According to r²SCAN, Mg5AgIn6 [Immm] has a stiffness coefficient c44 of 10.2 GPa, a stiffness coefficient c55 of 20.8 GPa and a stiffness coefficient c66 of 8.5 GPa. At the r2SCAN+rVV10 level, Rb3ErTm2Te6 [C2/m] (remark: 4f levels left out) shows an E_above_hull of 0.0 meV/atom and a mass density of 5.89 g/cm³. At the r²SCAN level, Ba2Pd8P [Amm2] shows a ρ × λ (worst axis) of 64.4 ×10⁻¹⁶ Ω m². According to r2SCAN+U shifted to the HSE06 gap, Ba6Mo3O14 [P3, trigonal] has a long-wavelength refractive index of 2.04, an ion-clamped dielectric constant of 4.15, a 589 nm refractive index of 2.06, a double refraction at long wavelengths of 0.061, an optical birefringence at 589 nm of 0.028 and a threshold energy for direct absorption of 1 per micrometer of 1.41 eV. At the r2SCAN+rVV10 level, KSr2Cd2Sb3 [Pnma, orthorhombic] shows an EFG tensor eigenvalue Vzz for K of 2.07 ×10²¹ V/m², a K quadrupolar asymmetry parameter ηQ of 0.48, a magnitude of the K quadrupole coupling constant of 3.02 MHz and a K NQR frequency ν_NQR (highest line) of 1.57 MHz. According to r²SCAN, Rh2CuZn [P4/mmm] has an average partial charge on rhodium by Bader partitioning of -0.34 e, an average partial charge on copper by Bader partitioning of 0.20 e and an average partial charge on zinc by Bader partitioning of 0.48 e. At the r2SCAN+rVV10 level, UGeI6 [C2/m] shows a shortest Ge–I distance of 2.98 angstrom and a shortest U–I distance of 2.99 angstrom. At the r²SCAN level, ordered SrCu2As1.5P0.5 [P-4m2, tetragonal] shows an optical reflectivity R at 450 nm of 37 %, an optical reflectivity R at 550 nm of 26 %, an optical reflectivity R at 633 nm of 35 % and an optical reflectivity R at 650 nm of 37 %.